DFT results

[DFT-PBEsol] BaCaHf₂O₆ [P4/mmm, tetragonal]: density ρ = 7.552 g cm⁻³, unit-cell parameter a = 4.108 angstrom
[DFT-PBEsol] In₄Sb₃Bi [Pmm2, orthorhombic], +3% shear strain between [010] and [001]: mean distance to the closest neighbouring atom = 2.830 angstrom, minimum first-shell distance around Sb = 2.813 angstrom, longest Sb–neighbour distance in the first coordination sphere = 2.848 angstrom
[DFT (LDA)] CuSn₃O₄ [P4mm, tetragonal], at 1 GPa: cell volume per atom = 15.3 Å³/atom
[DFT-PBEsol] hexagonal gallium nitride: bulk modulus K = 189 GPa; vs experiment: bulk modulus 188 GPa (hexagonal)
[DFT-PBE] ferric chloride, sheet: CBM depth below vacuum = 6.54 eV
[SevenNet-0 (machine-learned potential)] TaNbAsSb [Imm2, orthorhombic], at 7.5 GPa (remark: doubtful: it relaxed to a cell whose proportions differ from the given one's by over 8%): cell volume per atom = 18.8 Å³/atom
[DFT-PBE] WAl4 [I4/m], -2.4% biaxial strain in the (100) plane (remark: doubtful: the cells may differ in a second way, such as a distortion that only some of them made, so their differences needn't come from the stated change): density ρ = 6.362 g cm⁻³, mean distance to the closest neighbouring atom = 2.659 angstrom, minimum first-shell distance around Al = 2.603 angstrom, longest Al–neighbour distance in the first coordination sphere = 3.153 angstrom, out-of-plane strain ε⊥ for the (100) orientation = 3.391 %; vs experiment: unstrained WAl4 (Cm): density 6.04 g/cm³ (X-ray)
[PBE+U] SbNi2GaO6 [R3]: cell volume per atom = 10.7 Å³/atom
[DFT-PBEsol] Ta4BC [P4/mcc]: formation energy = -0.39 eV atom⁻¹
[DFT-PBE] Tl₄AsF [R3̄m, rhombohedral] (remark: doubtful): density of electronic states g(E) within roughly 0.2 eV on either side of the Fermi level = 0.321 states/eV per atom
[DFT-PBEsol] Fe₂PdNi [P4/mmm, tetragonal], +3% biaxial strain in the (001) plane: net magnetic moment μ = 1.65 μ_B/atom
[HSEsol] HgSnSiO [R3m]: computed Eg = 0.00 eV
[DFT-r2SCAN] BaSrF2Cl2 [Imma], -0.75% uniaxial strain along [001]: conduction-band effective mass = 0.56 mₑ
[PET-OMat-S (machine-learned potential)] WTiAl₁₀ [P312, trigonal]: min. optical phonon freq. at Γ (imag. as negative) = 135.3 cm^-1
[DFT-PBE] Ge5Si [P3m1]: unit-cell parameter a = 4.041 angstrom, cell parameter along the c axis = 9.886 angstrom, density ρ = 4.647 g cm⁻³, mean distance to the closest neighbouring atom = 2.460 angstrom, minimum first-shell distance around Si = 2.431 angstrom, longest Si–neighbour distance in the first coordination sphere = 2.460 angstrom
[DFT-PBE] Mg₂Pt₃Zn [R3̄m, rhombohedral]: density of electronic states g(E) within roughly 0.2 eV on either side of the Fermi level = 0.416 states/eV per atom
[SevenNet-l3i5 (machine-learned potential)] Co₇Ru [Im3̄m, cubic]: cell volume per atom = 11.1 Å³/atom
[SevenNet-0 (machine-learned potential)] Ti₂TaWCo₈ [R3m, rhombohedral]: bulk modulus K = 212 GPa
[DFT-PBE] Co₃Cu₂ [P3m1, trigonal], +1% biaxial strain in the (0001) plane: cell volume per atom = 11.5 Å³/atom
[DFT-r2SCAN] OsTcO6 [P4/mmm], at 16 GPa: density of electronic states g(E) within roughly 0.2 eV on either side of the Fermi level = 0.260 states/eV per atom
[PBE+D3(BJ)] TiSn₃Se₈ [C2/m, monoclinic], +2% biaxial strain in the (100) plane: density of electronic states g(E) within roughly 0.4 eV on either side of the Fermi level = 0.299 states/eV per atom, energy difference ΔE with respect to the unstrained lattice = 6.018 meV/atom, mean in-plane normal stress in the tension-positive convention = 2.018 GPa
[DFT-PBE] GeSi₂N₄ [Pm, monoclinic]: mh* (harmonic average over directions) = 1.240 mₑ
[DFT-r2SCAN] Mg₃RhFeO₆ [C2/c, monoclinic]: largest local magnetic moment (spin contribution) = 3.950 μ_B
[DFT-PBE] AlB2-type yttrium diboride, +1.6% biaxial strain in the (0001) plane: min. optical phonon freq. at Γ (imag. as negative) = 344.9 cm^-1